DFT results

We ran PBEsol on Pt$_2$TaS$_5$Te (Cm, monoclinic) and found that its theoretical E$_g$ is 0.00 eV.
We ran PBE0 on Al3GaAs4 (P-43m) and found that its theoretical E$_g$ is 2.62 eV. Experimentally, Ga0.25Al0.75As (alloy, F-43m) has a band gap of 2.0 eV (300 K, indirect, Schottky barrier photoresponse).
We ran WC on GaZnAu$_4$Ce (I$\bar{4}$m2, tetragonal) and found that its theoretical E$_g$ is 0.00 eV.
We ran r2SCAN on a two-dimensional structure of Zr$_4$S$_7$Se (Cm, monoclinic) (1L) and found that its theoretical E$_g$ is 1.34 eV.
When PdPt$_2$Ta (Pmmn, orthorhombic) is calculated with r2SCAN, the theoretical E$_g$ is 0.00 eV.
When a (001) slab of Cu$_3$NiPt$_2$ (I4$_1$/amd, tetragonal) (22.0 Å thin film) is calculated with HSE06, the theoretical E$_g$ is 0.00 eV.
When a (001) slab of Pt$_2$ZrHfLa$_2$ (Ibam, orthorhombic) (9.3 Å thin film) is calculated with PBEsol, the theoretical E$_g$ is 0.00 eV.
We ran HSE06 on a (110) slab of AlNiP (F$\bar{4}$3m, cubic) (11.5 Å thin film) and found that its theoretical E$_g$ is 0.00 eV.